Task: estimate the GGA-PBEsol result for SrNaAs (P-62m, hexagonal).
Answer: calculated largest eigenvalue gap in the neighborhood of the Fermi level 0.869 eV and calculated HOMO-LUMO gap 0.869 eV